{"compound": "aminated m-HfO2(001) with 3.8 bridging NH2/nm² and 3.8 bridging OH/nm²", "system": "Hf atom (in C8H25HfN4; bonded to 4 N, and to O and N of the surface) of reacted Hf(NMe2)4 (turned into C8H25HfN4 (with H from the slab, on N and O)), adsorbed at an areal density of 0.95/nm²", "method": "HSE06 ΔSCF on r2SCAN+rVV10 geometries", "remark": "not checked against measurements; the surface is metastable, as it has a lower form; other products may be lower; less sure for a transition metal in a compound", "Hf 4f7/2 core-level shift referenced to Hf bound to 4 N in gaseous TDMAH [eV]": -0.19}
{"compound": "tungsten", "space_group": "#229", "system": "random distribution of Ga on the W sublattice, 3.0 defects per 100 lattice sites, static lattice, directionally averaged", "method": "r2SCAN + Kubo-Greenwood on PBEsol geometries", "remark": "spin-orbit coupling, which is left out, would probably raise it", "electrical resistivity in the T → 0 limit [uOhm cm]": 27.9, "specific residual resistivity of the defects ρ0/c [μΩ cm per % of sites]": 9.3}
{"compound": "a-InGaZnO4 (cooling rate 3 K/ps)", "system": "O atom (bonded to 2 In and 1 Zn; 3.49 Å from the defect) at an O vacancy with one H 3.4 Å away (charge -1; as H on metal; the missing O was bonded to 2 Ga and 2 Zn; the metals nearest to the vacant site are Zn at 1.3 Å, Zn at 1.6 Å, Ga at 2.3 Å, In at 2.8 Å and Ga at 3.2 Å)", "method": "LAK on r2SCAN geometries", "remark": "such values missed their lab check; a learned potential made the glass; it may ionize in a larger cell; metals trap two of the electrons, and in HSE06 such forms are almost never as stable as charge +1", "¹⁷O quadrupolar coupling constant C_Q [MHz]": 5.87}
{"compound": "reaction TaH3Cp2(g) + 2/3 Si3H8(g) → TaSi2(s) + 2 CpH(g) + 19/6 H2(g)", "method": "ωB97M(2) with measured sublimation enthalpies and rev-vdW-DF2's formation energy of the solid", "remark": "the same calculation in ωB97M-V missed its lab check", "enthalpy of reaction at 298 K [eV]": -0.26}
{"compound": "Ti2CN", "space_group": "I41/amd", "system": "Cl trapped at a vacancy of Ti, Cl next to 5 Ti and 4 C and 5 N, host C displaced off the lattice sites", "method": "DFT-r2SCAN", "remark": "not checked against measurements; the lowest interstitial has a host atom off its site, which may take a high barrier to reach; in the undisturbed crystal it would dissolve less, bind to vacancies much more strongly and perhaps move faster; the small cell strains the interstitial, raising its energy", "vacancy trapping energy of interstitial chlorine neglecting zero-point energy (positive when trapping is favorable) [eV]": 5.62, "Eb of interstitial Cl to the vacancy (with ZPE, Eb > 0 for attraction) [eV]": 5.63}
{"compound": "vitreous CaMgSi2O6", "system": "one H2 molecule", "method": "PBE0-D3(BJ) on r2SCAN+rVV10 geometries", "remark": "not checked against measurements; a learned potential made the glass", "insertion energy at the most favorable site (from the gas phase, negative when bound, median across 5 cells) [eV]": -0.06}
{"compound": "interstitial H near the a-Y2O3/a-SiO2 interface", "system": "3.9 Å from interface 1 in a-SiO2, bonded to 1 O for q = +1 and to 1 Si for q = -1", "method": "DFT-HSE06", "remark": "one site in one model; shallow levels aren't counted; its depth differs with its charge", "stable charge state q at EF = EV (amorphous Y2O3) [e]": 1, "most stable charge state when EF lies at the CBM of a-Y2O3 [e]": -1}
{"compound": "indium zinc oxide (amorphous, 5 In per 1 Zn)", "system": "O atom (bonded to 3 In; 3.85 Å from the defect) at interstitial H (charge +1; as a hydroxyl; nearest metals Zn at 2.5 Å, In at 2.6 Å, In at 2.7 Å, In at 2.9 Å and In at 3.1 Å)", "method": "LAK on r2SCAN geometries", "remark": "such values missed their lab check; a learned potential made the glass", "¹⁷O quadrupolar coupling constant C_Q [MHz]": 2.00}
{"compound": "reaction Co(acac)3* → Co(CH3C(O)CC(CH3)O)(acac)2* + H* on Co/Si-terminated CoSi2(110)", "system": "acac: acetylacetonate", "method": "rev-vdW-DF2", "C-H bond length in the transition state (breaking bond) [Å]": 1.66, "magnitude of the TS imaginary frequency with the slab atoms held fixed [cm^-1]": 789, "net Bader charge of the adsorbate at the transition state [e]": -3.09, "E_ZPE(TS) − E_ZPE(IS) [eV]": -0.15}
{"compound": "aqueous oxidation of the Si-H bond of Si-H on the dimer of a nine-atom cage cut from Si(100) and capped with H (a cluster model of silicon) by H2O2 with HF", "system": "one-step oxidation by 1 molar preassociated etchant with 3 added explicit waters", "method": "ωB97M-V/C-PCM//B3LYP-D4", "remark": "this method missed its lab check; the change with temperature is unreliable", "log10 of the per-bond transition state theory rate in s⁻¹ at 80 °C with 1 M preformed etchant complex": -10.1}
{"compound": "rhodium silicide", "space_group": "#62", "system": "vacancy-mediated migration of Co, Rh-site species + V_Rh pair, cell setting with b < a < c", "method": "DFT-r2SCAN", "remark": "this method missed its lab check; an upper bound", "Q at fixed vacancy concentration [eV]": 2.58}
{"compound": "amorphous SiO2 with a surface F coverage of 4.1 nm⁻²", "system": "etch step (*O)SiF3 + FNO(g) → *ONO + SiF4(g) (FNO breaking the last Si-O back bond; once the site has reacted with 2 HF), surface Si with pre-reaction bonds to F of 1.56, 1.57 and 1.57 Å and to O of 1.60 Å, of which the 1.60 Å one breaks, lateral cell area 1.45 nm²", "method": "rev-vdW-DF2//r2SCAN+rVV10", "remark": "r2SCAN+rVV10 missed its lab check on barriers; a lower path may exist; one patch of a glass that a learned potential made; one site of one small amorphous model; the surface is metastable, as it has a lower form", "reaction barrier measured from the adsorbed initial state [eV]": 0.60, "E(TS) − E(separated reactants) [eV]": 0.21, "backward barrier from the surface-bound products [eV]": 0.10}
{"compound": "B4 zinc oxide", "system": "O vacancy complexed with an In substitutional on Zn, minimum-energy configuration at every charge state", "method": "DD-r2SCAN", "remark": "not checked against measurements", "P_min (q = +1, EF at VBM), lowest principal value of the elastic dipole tensor Pij (P > 0 for expansion) [eV]": 2.2, "intermediate principal double-force moment of the defect (elastic dipole, positive = expansive), charge +1, Fermi level at the top of the valence band [eV]": 2.9, "largest principal elastic dipole component, q = +1, Fermi level referenced to and set at the VBM (positive sign for lattice dilation) [eV]": 3.3}
{"compound": "CO* on Hf/N-terminated HfN(100)", "method": "RPBE//rev-vdW-DF2", "remark": "the same calculation in rev-vdW-DF2 missed its lab check", "energy of adsorption (negative = exothermic) [eV]": -0.84, "formation energy relative to CH4(g), H2O(g) and H2(g) [eV]": 1.88}
{"compound": "otherwise H-covered diamond(111)", "system": "reaction H2O(g) → OH* + H* (dissociative adsorption) at two neighbouring top atoms (bare C and bare C), 0.88 nm² cell", "method": "r2SCAN+rVV10", "remark": "this method missed its lab check on barriers; a spin crossing wasn't calculated; a structure isn't fully relaxed", "activation energy with respect to the adsorbed reactant [eV]": 0.56}
{"compound": "chlorine-terminated Si0.5Ge0.5 (100) in the 2×1 reconstruction with singly capped dimer atoms", "system": "one impact of a neutral 15 eV Ar atom, incident along the surface normal, impact point 0.1 Å from the centre of the widest gap among the topmost atoms, path 1.85 Å from Ge at 1.2 Å below the top and 0.23 Å from Ge at 2.5 Å below the top, substrate at 0 K, depths relative to the highest host atom, positive downward", "method": "r2SCAN molecular dynamics", "remark": "one trajectory, not a mean", "kinetic energy carried by the projectile 245.1 fs into the trajectory [eV]": 3.24}
{"compound": "reactant-side complex (gas-phase oxidative addition, Pt(CH3)2(CO) + CH3CH2I → Pt(C2H5)(CH3)2I(CO))", "system": "spin singlet", "method": "PBE0-D3(BJ)//ωB97X-D3(BJ)", "remark": "not checked against measurements", "enthalpy change from the free reactants at 298 K [kJ/mol]": -79.7}
{"compound": "indium zinc oxide (amorphous, 1 In per 3 Zn)", "system": "Zn atom (bonded to 4 O; 2.45 Å from the defect) at interstitial H (charge +1; as a hydroxyl; nearest metals Zn at 2.4 Å, Zn at 2.5 Å, In at 2.6 Å, In at 2.7 Å and In at 2.7 Å)", "method": "DFT-r2SCAN", "remark": "such values missed their lab check; a learned potential made the glass", "⁶⁷Zn NMR quadrupolar coupling parameter C_Q [MHz]": 19.5, "asymmetry ηQ of the quadrupole coupling tensor": 0.86}
{"compound": "amorphous-phase Ga2O3", "system": "Ga atom (bonded to 4 O; 3.16 Å from the defect) at interstitial H (charge -1; as H on metal; nearest metals Ga at 1.5 Å, Ga at 2.4 Å, Ga at 3.1 Å, Ga at 3.2 Å and Ga at 3.3 Å)", "method": "HSE06 on r2SCAN geometries", "remark": "such values missed their lab check; a learned potential made the glass; usually not the lowest form at this charge", "⁷¹Ga quadrupole coupling constant (C_Q) [MHz]": -14.1}
{"compound": "SiH3Cl(ad) → SiH2Cl(ad) + H(ad) on Ni/Si-terminated NiSi(111) precovered with 7.8 × 10¹⁴ Ni atoms/cm²", "system": "1.16 nm² surface supercell", "method": "harmonic transition-state theory on RPBE//rev-vdW-DF2", "remark": "an adsorbed state may be short-lived; it may split as it lands; the saddle is mainly another motion than the bond's breaking", "log10(k1/s⁻¹), forward step, T = 200 °C": 13.0, "log10(k1/s⁻¹), forward step, T = 300 °C": 13.1, "log10(k1/s⁻¹), forward step, T = 400 °C": 13.1}
{"compound": "surface formed by adsorbing HBr on bare rutile GeO2(110) at an areal density of 1.9 nm⁻²", "system": "removal of one surface atom as H2O(g), surface unit cell of 1.07 nm²", "method": "RPBE//r2SCAN+rVV10", "remark": "not checked against measurements; an upper bound; sensitive to the slab's thickness", "lowest removal energy found among the sites, with any ligands supplied by the surface [eV]": 2.75}
{"compound": "the reaction SiH2I2* → SiHI2* + H* on Ni-terminated δ-Ni2Si(100) (axes b < a < c) precovered with 2.9 PF3 per nm²", "system": "1.05 nm² cell", "method": "rev-vdW-DF2", "remark": "this method missed its lab check on clean surfaces' barriers; the layer rearranges into a higher form than its reference, and a lower one may exist; a pose with a barely broken bond is lower; an adsorbate has partly split; an adsorbed state may be short-lived; it may split as it lands", "activation energy from the adsorbed reactant [eV]": 0.09}
{"compound": "single B atom inserted into amorphous Ti42Si8N50", "system": "in one cell, at the highest saddle of the easiest endless path, with nearby atoms N 1.50, N 1.55, Ti 2.24, Ti 2.44, Ti 2.44, Ti 2.46, Ti 2.83 Å away", "method": "DFT-r2SCAN", "remark": "a learned potential made the glass; no mode is imaginary here, as the unstable one also moves the host", "vibration frequency of the softest of the three boron modes in a static host [cm^-1]": 211, "second-highest of the three vibrational frequencies of B in the frozen host [cm^-1]": 602, "B vib. freq. (highest of 3, fixed host) [cm^-1]": 840}
{"compound": "bixbyite indium oxide", "system": "Zn substitutional on In complexed with a W substitutional on In, minimum-energy configuration at every charge state", "method": "DD-r2SCAN", "remark": "not checked against measurements", "V_rel (q = +2, EF = VBM) [Å3]": -4.0, "relaxation volume in charge state +2 with the Fermi level at the conduction band minimum [Å3]": 7.4, "(dE_f/dε_∥)_min over orientations, (001) biaxial strain, tension positive, q = +2, EF = E_VBM [meV/%]": 11, "largest (most positive) strain derivative of the formation energy among defect orientations, (001) biaxial tension, charge state +2, Fermi level at the valence band maximum [meV/%]": 72, "rate of change of the formation energy with uniaxial-stress tensile strain along [110], q = +2, Fermi energy at the valence band edge, lowest value over orientations [meV/%]": -11, "upper limit over orientations of the formation energy vs. tensile strain slope, uniaxial stress along [110], charge +2, Fermi energy at the valence band edge [meV/%]": 33}
{"compound": "wurtzite aluminum nitride", "space_group": "#186", "system": "H interstitial defect complexed with a Li substitutional on Al, charge 0, spin 1/2, about Cs symmetry, nucleus: Al with 4 N at 1.87 to 1.93 Å and 1 Li at 2.62 Å, 1.93 Å from the atom with the most spin", "method": "DD-PBE0 on HSE06 geometries", "remark": "the isotropic part lacks core polarization", "a_iso(²⁷Al) [MHz]": -23.1, "b(²⁷Al) = (A∥ − A_iso)/2 [MHz]": 1.60}
{"compound": "Er-doped polar orthorhombic HfO2 (Pca2₁) with Er on 6.25% of cation sites and charge-compensating vacancies on 1.56% of O sites", "system": "(111)-oriented film at +2% epitaxial strain, biaxial, one Hf30Er2O63 special quasirandom structure, uniform switching in which polar layers become spacers and vice versa", "method": "DFT-r2SCAN", "remark": "the same calculation in r2SCAN+rVV10 missed its lab check; another path to the same state is lower; real films switch at far lower fields", "intrinsic Ec from the steepest slope of the path (forward) [MV/cm]": 12.0, "Ec,int from the path's maximum slope, backward direction [MV/cm]": 10.8}
{"compound": "hexagonal lanthanum oxide", "system": "Zr substitutional on La complexed with a N substitutional on O, charge +3, spin 1/2, on the O site with 4 La at a mean 2.39 Å, about C1 symmetry, nucleus: Zr with 5 O at 2.08 to 2.17 Å and 1 N at 2.25 Å, part of the defect, 2.25 Å from the atom with the most spin", "method": "PBEsol on HSE06 geometries", "remark": "the isotropic part is numerically unsure by about 3 MHz; the isotropic part lacks core polarization", "⁹¹Zr isotropic hyperfine coupling constant [MHz]": 0.57}
{"compound": "MgZn7Se8", "space_group": "#216", "system": "Au interstitial defect, ordered structure, atoms exchanged with the bulk elements", "method": "rev-vdW-DF2 with HSE06 band edges", "remark": "a lower state may be missing; not checked against measurements", "formation energy with the Fermi level at midgap [eV]": 2.06, "defect charge state q (EF at midgap) [e]": 1}
{"compound": "indium gallium oxide (amorphous, 1 In per 5 Ga)", "system": "O atom (bonded to 2 In and 1 Ga at 1.81 to 2.17 Å), quenched, defect-free, sample ID 4", "method": "r2SCAN with semicore states", "remark": "such values missed their lab check; a learned potential made the glass", "¹⁷O quadrupolar coupling constant C_Q [MHz]": 4.97}
{"compound": "diffusion of the pair of substitutional B and a vacancy on Si sites along the coincidence interface of tetragonal MoSi2(110) with Ta-terminated WC-type TaN(0001)", "system": "coincidence-site match of 4:9 surface cells, θ = 0.1°, TaN strain 2.8%, 2.5%", "method": "RPBE", "remark": "the same calculation in r2SCAN missed its lab check; an idealized interface", "migration barrier along [-111] [eV]": 2.36, "Em in the plane, perpendicular to [-111] [eV]": 2.36, "excess migration barrier over bulk for the easiest direction [eV]": 1.81, "migration barrier in the easiest direction minus the bulk's, plus the segregation energy [eV]": -0.54}
{"compound": "H interstitial at SiO2/polar GaN interfaces", "system": "1.5 Å into the amorphous SiO2 from interface 1, the Ga face, (0001), of GaN against SiO2, bonded to 1 O at charge +1, bonded to 1 Ga at charge -1", "method": "DFT-HSE06", "remark": "one site in one model; a metastable level; the H stays a proton, with its electrons on the stack's own atoms; this method missed its lab check", "thermodynamic transition level ε(0/-1) relative to the valence band maximum of amorphous SiO2 [eV]": 3.16, "(0/-1) charge transition level below the CBM of amorphous SiO2 [eV]": 4.31}
{"compound": "single Mg adatom at a densely packed step edge of V(110)", "method": "RPBE", "energy change on moving from the terrace to the foot of the step [eV]": -0.278}